First-principles data

1. manganese boride Mn3B2 (P4/mbm), (101) facet, 5.1 Å thick film: GGA-PBEsol specific surface energy 3.53 J/m^2
2. sodium thallium chromium chloride NaTl2CrCl6 (P-3m1), (10-10) facet, 11.9 Å thick film: PET-OMat-S (machine-learned potential) specific surface energy 0.05 J/m^2
3. titanium hafnium niobium carbide TiHf2NbC4 (P2/m), neutral vacancy on the Hf sublattice (V_Hf) (site 2 of 2), 32-atom supercell: HSE density of electronic states g(E) within roughly 0.4 eV on either side of the Fermi level 0.183 states/eV per atom
4. SnGe2STe2 (P3m1): r²SCAN lattice parameter a 4.150 angstrom, lattice parameter c 11.00 angstrom
5. rubidium cadmium zinc sulfide Rb2CdZn2S4 (C2/m), neutral antisite Cd on the Zn sublattice (Cd_Zn), 36 atoms per supercell, pure elements as reference: MACE-MPA-0 (machine-learned potential) E_form 0.37 eV
6. calcium iridium oxide CaIrO4 (P21/c), (010) facet, 10.3 Å thick film: GGA-PBEsol (remark: doubtful: the cell isn't fully relaxed) net magnetic moment μ 0.12 μB/atom
7. intermetallic CaMg2Cu4 (I4/mmm), neutral vacancy on the Ca sublattice (V_Ca), 28-atom supercell: HSE density of electronic states g(E) within roughly 0.4 eV on either side of the Fermi level 0.298 states/eV per atom
8. Y3GeTe2 (Immm): GGA-PBEsol minimum optical phonon frequency ω_min at the Γ point (imaginary modes negative) 62.39 cm-1
9. intermetallic TiPt2 (Immm): r2SCAN+SOC density of electronic states g(E) within roughly 0.2 eV on either side of the Fermi level 0.574 states/eV per atom, Fermi velocity averaged over the Fermi surface 4.314 10⁵ m/s
10. rubidium magnesium antimonide RbMg4Sb3 (R-3m), neutral vacancy on the Sb sublattice (V_Sb) (4-fold site), 32 atoms per supercell, pure elements as reference: PET-OMat-S (machine-learned potential) E_form 2.18 eV
11. ordered In0.5Ga0.5Se (P-6m2), Pb-for-Ga substitution (Pb_Ga) (next to 1 In and 3 Se), 1 in every 12 substituted: HSE06+D3(BJ) calculated gap between the highest occupied and lowest unoccupied levels 0.181 eV, maximum local spin moment 0.119 μB
12. In2GaBP4 (Pm), neutral antisite Ga on the In sublattice (Ga_In) (site 1 of 2), 32 atoms per supercell, pure elements as reference: GGA-PBEsol E_form -0.62 eV
13. Mn2Zr3S8 (C2/m): GAM atomic volume 22.7 Å3/atom
14. hafnium niobium phosphide HfNb2P (Cmcm): GGA-PBEsol (remark: without LO-TO splitting) top zone-centre optical mode 405 cm-1
15. 2H delafossite copper aluminum oxide, Zr-for-Cu substitution (Zr_Cu), 1 in every 8 substituted: mBEEF (remark: doubtful: it includes the strain energy of another functional's geometry) substitution energy E_sub 0.23 eV
16. ordered Cs0.5Rb0.5CdP (P-3m1): HSE calculated max. energy gap near EF 0.953 eV, calculated gap between the highest occupied and lowest unoccupied levels 0.953 eV